r²SCAN+rVV10 predicts that a shorted capacitor of polar (Pca21) Hf0.5Zr0.5O2 (001) between W(110) electrodes (8 cation planes thick, ordered alloy, bcc W strained to fit the film, abrupt single-domain model, polarization counted from cubic fluorite, with 1/2 O added and 1/2 H added for each outermost cation at its top interface, polarized toward the top interface, at the interface that the polarization points toward) (remark: not checked against measurements) has a maximum O–cation rumpling at the film's termination (positive for O outward) of 1.45 Å.